- cubic Rb2CuNiF6 [Fm-3m]: SevenNet-0 (machine-learned potential) volume 14.2 Å³ per atom
- coronene (C24H12), under 3 GPa pressure: HSE06+D3(BJ) (remark: without LO-TO splitting) highest phonon wavenumber at q = 0 (without LO–TO splitting) 3287 cm⁻¹
- cubic BaNi4InO7 [F-43m]: DFT (r2SCAN) computed band-gap energy 0.00 eV
- orthorhombic Ag5PO4F2 [Amm2], +3% [100] uniaxial strain, lateral dimensions fixed: hybrid DFT (HSE06) computed band-gap energy 1.71 eV
- tetragonal Ti3Au2In [P4/mmm], under 8 GPa pressure: DFT (PBEsol) (remark: doubtful) net magnetization 0.00 μ_B/atom
- hexagonal TiMnAs [P-62m], 120° spin configuration: DFT-LDA net magnetization 0.00 μ_B/atom
- hexagonal V4AuAlGe2 [P-6m2]: MACE-MPA-0 (machine-learned potential) (remark: without LO-TO splitting) highest phonon wavenumber at q = 0 (without LO–TO splitting) 340 cm⁻¹
- monoclinic In3NAsSb [Cm], ordered Cm structure with 56% unlike-atom pairs: DFT (PBEsol) density 6.148 g/cm3, average nearest-neighbor distance ⟨dNN⟩ 2.388 Å, unit-cell edge length a 21.97 Å, unit-cell parameter b 4.052 Å, length of lattice vector c 7.078 Å, conventional unit cell angle β 107.9 deg
- triclinic C4H5BrN2O [P-1], under 2 GPa pressure: rVV10 (remark: without LO-TO splitting) highest phonon wavenumber at q = 0 (without LO–TO splitting) 3499 cm⁻¹
- Ga4TeS3 [Pm], P1 order with 39% unlike pairs: PBEsol+D3(BJ) (remark: doubtful: it includes the strain energy of another functional's geometry) energy relative to the ordered Cm structure -0.668 meV per atom
- YFeC2 [P4/nmm], on the lattice of LuFeC2: DFT (PBEsol) computed band-gap energy 0.00 eV
- TiTaO4 [Cmc21]: DFT (PBEsol) D(E) averaged from about 0.4 eV below to about 0.4 eV above EF 0.379 states/eV per atom, near-EF spin polarization 49.63 %, highest spin moment of any atom 0.806 μB
- tetragonal Y2ScInN [P4/mmm]: PET-OMat-S (machine-learned potential) formation enthalpy -1.08 eV atom⁻¹
- triclinic CrPt4 [P-1]: DFT-LDA net magnetization 0.00 μ_B/atom
- rhombohedral HfTa2NbC3 [R3m]: PET-OMat-S (machine-learned potential) formation enthalpy -0.62 eV atom⁻¹
- rhombohedral CuAuSn [R-3m]: PET-OMat-S (machine-learned potential) elastic stiffness coefficient c11 117.0 GPa, elastic stiffness coefficient c12 76.88 GPa, elastic stiffness coefficient c13 66.25 GPa, elastic stiffness coefficient c33 108.4 GPa, elastic stiffness coefficient c44 -8.68 GPa